optB88-vdW//rev-vdW-DF2 predicts that the reaction Al(iPr-amd)Cl2* → Al(iPr-amd)Cl* + Cl* on Al/Co-terminated CoAl(110) (iPr-amd: N,N'-diisopropylacetamidinate) (remark: this method puts whole depositions too far uphill; the program warned about an electronic state) has a surface reaction energy ΔE, each adsorbate in its own cell of -0.70 eV.
RPBE//r²SCAN+rVV10 predicts that a rearranged form of amorphous Si3N4 with F and NH, after replacing 0.9 N per nm² by 3 F each (1.16 nm² cell) (remark: one patch of a glass that a learned potential made) has a surface-modification-induced change in vacuum level relative to the electrostatic potential at the slab center of 0.25 eV.
rev-vdW-DF2 gives the reaction Ru(C2H5)Cp(CO)2* + H* → Ru(C2H5)(CO)2* + CpH* on Ru(0001) precovered with 7.5 H per nm² (1.59 nm² cell) (remark: this method missed its lab check on clean surfaces' barriers; a lower path, on which other bonds change too, may exist; DFT didn't follow the whole path; the clean surface's cell may differ in width; the clean surface's value is doubtful) a change in transition-state energy from the clean surface, with both energies relative to the gas of 0.80 eV.
r2SCAN predicts that S-for-Rh substitution at the Σ5 (310)[001] symmetric tilt grain boundary in RhAl of CsCl type (one solute atom per 0.84 nm²) (remark: not checked against measurements) has a min E_seg vs. substitutional solute in bulk RhAl (E_seg < 0: segregation favored) of -2.21 eV.
PBE0-D3(BJ)//ωB97X-D3(BJ) gives homolytic cleavage of the Re–H bond in gaseous ReH (remark: not checked against measurements) a bond cleavage energy at 0 K of 2.17 eV.
r2SCAN gives hexagonal GaN (P63mc) with Mg substituting for 2.78% of the Ga atoms (1.2×10²¹ cm⁻³) (periodic array of neutral dopants, at the undoped r2SCAN lattice, site symmetry 3m) (remark: not checked against measurements) an interatomic distance from Mg averaged over its first nearest neighbors (1NN) of 2.028 Å, a shortest nearest-neighbour bond length at the magnesium atom of 2.026 Å, a length of the longest bond between magnesium and its nearest neighbours of 2.033 Å, a shift of Mg away from its nominal lattice site of 0.01 Å and an average first-shell distance around the replaced atom in the undoped lattice of 1.948 Å.
HSE06-D3(BJ)//r²SCAN+rVV10 predicts that the etch step (*Ge)2(*GeH)SiH + F2(g) → (*Ge)2SiHF + *GeHF (F2 breaking the Si-Ge dimer bond; Ge in place of three of the site's Si neighbours) on Si(100)-(2×1) slab fully H-capped at the dimers, one H per dimer atom (1.18 nm² cell) (remark: not checked against measurements) has a reaction energy from the separated reactants to the product of -6.88 eV and a reaction energy from the separated reactants to the product, at the best site found of -7.01 eV.
DD-PBE0 predicts that H_i defect in amorphous In-Ga oxide, cation ratio In:Ga = 3:1 (180-atom sample no. 5, Fermi level at the conduction band minimum, against ½H2) (remark: a learned potential made the glass; the activation energy is too high, to judge by measurements) has an E_f + E_m (lowest formation energy, long-range migration barrier), q = +1 of 0.45 eV.
transition-state theory on optB88-vdW//r²SCAN+rVV10 gives the reaction MoF6 → MoF4* + F* + F* (in which further bonds part too) on clean (100) surface of TiC (1.21 nm² cell, gas at 10 Pa) (remark: r2SCAN+rVV10 missed its lab check on sticking probabilities; a lower path may exist; other bonds change too; the saddle covers only part of the step; the saddle may be that of another motion) a lg(k_rev/s⁻¹), T = 250 °C of 6.8 and a log10 of the reactive sticking coefficient at 250 °C of 0.0.
LAK on r²SCAN geometries gives an O atom (bonded to 1 Ga and 2 Zn at 1.83 to 1.97 Å) in low-density non-crystalline InGaZnO4 (mass density 5.24 g/cm³) (defect-free, quenched sample 6) (remark: such values missed their lab check; a learned potential made the glass) a nuclear quadrupole coupling constant C_Q of ¹⁷O of 4.83 MHz.
transition-state theory on r²SCAN+rVV10 gives the reaction Mo(PhEt)2 → C16H19Mo* + H* (by C-H scission; Mo(PhEt)2 = bis(ethylbenzene)molybdenum) at a full inhibitor layer of bis(dimethylamino)dimethylsilane (bound by SiMe2(NMe2)2 → SiC4H12N* + C2H6N*; 1.3 per nm²) on clean tungsten (110) surface (1.48 nm² cell, gas at 10 Pa) (remark: not checked against measurements; the inhibitors move aside, over an unknown barrier; with estimated vibrations) an Arrhenius activation energy E_a with the adsorbed state as initial state, T = 250 °C of 0.96 eV, a log10 of the prefactor of the reaction from the adsorbed state in s⁻¹ at 250 °C of 11.6, a log10 of the rate constant from the adsorbed state in s⁻¹ at 250 °C of 2.4 and a lg(k_rev/s⁻¹), T = 250 °C of -0.8.
RPBE-D3//r²SCAN+rVV10 gives Zr(NEtMe)4 adsorbed on bare anatase TiO2(101) (coverage 0.52 per nm², intact) (remark: not checked against measurements; partly dissociated, with a bond stretched by over 18%) an adsorption energy, defined as E(adsorbate/surface) − E(surface) − E(free adsorbate) of -2.54 eV.
r²SCAN+rVV10 gives perovskite-phase SrTiO3 with Ce occupying 1 of the Ti sites in 4 formula units (stress-free, space group P1) (remark: not checked against measurements) a calculated E_gap of 2.66 eV.
rev-vdW-DF2 gives the band of the umbrella of CH3 bonded to N (mixed with the antisymmetric deformation of CH3 bonded to N; antisymmetric deformation of CH3 bonded to Si; the higher in wavenumber of 2 such; one mode per cell) at the reacting site after the step SiMe3(NMe2) → SiMe3* + NMe2* on bare AlN(10-10) (0.9 nm² cell) (remark: the product may have lower forms) a harmonic frequency of 1408 1/cm.
harmonic transition-state theory on optB88-vdW//rev-vdW-DF2 predicts that CH3CH_ads → CH2CH_ads + H_ads on silicon-terminated Mo5Si3(110) (remark: the same calculation in rev-vdW-DF2 missed its lab check on barriers) has a log10 of the forward rate constant in s⁻¹ at 200 °C of 3.7, a log10 of the forward rate constant in s⁻¹ at 300 °C of 5.2, a log10 of the forward rate constant in s⁻¹ at 400 °C of 6.3 and a log10(k_rev/s⁻¹) at 300 °C, per site at unit coverages of 4.0.
harmonic transition-state theory on r²SCAN+rVV10//rev-vdW-DF2 gives loss of a C atom from CCHCHC(C)CC* to the Ir(211) surface, leaving CCHCHC(C)C* + C* (remark: the same calculation in rev-vdW-DF2 missed its lab check on barriers) a log10 of the forward rate constant in s⁻¹ at 200 °C of -6.0, a log10 of the forward rate constant in s⁻¹ at 300 °C of -2.7, a log10 of the forward rate constant in s⁻¹ at 400 °C of -0.4 and a log10(k_rev/s⁻¹) at 300 °C, per site at unit coverages of -6.2.
r²SCAN-D4/SMD//B3LYP-D4 with 12 explicit outer waters gives [Bi(H2O)8]³⁺(aq) + C3H4N2(aq) ⇌ [Bi(C3H4N2)(H2O)7]³⁺(aq) + H2O (ligand, in any protonation state: pyrazole) (remark: the same calculation in ωB97M-V/SMD missed its lab check; the method's mean absolute error on like measurements is 1.9 log units) a log10 of the association constant at 25 °C of 2.0.
HSE06 predicts that freestanding 1T-SnS2 monolayer with one Pt adatom (remark: such sites, shapes and spins missed their lab check) has a h_Pt above the outer atomic plane (q = +1) of 0.20 Å, a Bader charge of the Pt atom in charge state +1 of 0.03 e, an overall spin moment when the charge is 0 of 0.0 μB, a nearest-neighbor Pt–S distance in charge state 0 of 2.32 Å, a h_Pt above the outer atomic plane (q = 0) of 0.21 Å and a Bader charge of the Pt atom in charge state 0 of -0.12 e.
r2SCAN predicts that Tc on Ga's site in zinc-blende GaP (F-43m) (net spin 0 μB at charge 0 and 1 μB at charge -1) (remark: such energies were too low in their lab check) has a photon energy of vertical emission on electron capture at charge 0, if radiative of 0.24 eV, a vertical photoionisation energy for electron release from charge state -1 of 0.56 eV, a vertical PL energy, valence band hole captured by the defect at q = -1 of 1.29 eV and a vertical hole photoionization energy of the defect in charge state 0 of 1.61 eV.
ωB97M-V/C-PCM//B3LYP-D4 predicts that the aqueous cleavage of the Si-N bond of Si(OH)3-N(CH3)2 (a cluster model of SiCN) by OH⁻ (3 further explicit waters, etchant at 1 mol/L, an alternative to the lowest path found, direct path with no adduct) (remark: this method missed its lab check; ωB97M-V's Si-N barriers are far below those from measured etch rates) has a ΔG‡ at 25 °C (maximum rise in G from the reactants or any prior minimum) of 56.6 kJ/mol.
PBE0-D3(BJ)/SMD//B3LYP-D4 gives aqueous Si–N bond cleavage in Si(NH2)2F-N(SiH3)2 (Si3N4 cluster model) by H2O with the assistance of H3PO4 (3 further explicit waters, etchant at 1 mol/L, associative path) (remark: this method missed its lab check) a product-complex free energy at 25 °C, referenced to the free reactants of -82.7 kJ/mol.
PBEsol on r²SCAN+rVV10 geometries predicts that the 180° domain boundary on (11-20) in wurtzite Al0.542Sc0.458N (the armchair inversion boundary, one random arrangement of 240 sites) (remark: not checked against measurements) has an areal energy density of the domain wall of 150 mJ/m² and a mean energy barrier for one-step propagation of a planar domain wall of 101 mJ/m².
ωB97M-V/SMD//B3LYP-D4 predicts that the third transition state in the aqueous cleavage of the Sn-O bond of Sn(OH)3-OIn(OH)2(H2O) (a cluster model of an oxide of In, Ga, Zn or Sn, such as IGZO or ITO) by HF2⁻ (3 further explicit waters, etchant at 1 mol/L, a path on which the metal first binds the new group; at this point: Sn-O breaks) has a WBI(Sn–O_leaving) of 0.06, an IAO charge on the central Sn atom of 2.00 e and a partial charge on the leaving oxygen from intrinsic atomic orbital analysis of -0.94 e.
HSE06 on r²SCAN+rVV10 geometries predicts that B4 GaN with 2.08% cation deficiency and 2.08% nitrogen deficiency in the form of charge-compensating vacancies (stress-free, Ga47N47 cell) (remark: this method missed its lab check) has a calculated E_gap (counting any defect levels) of 1.64 eV.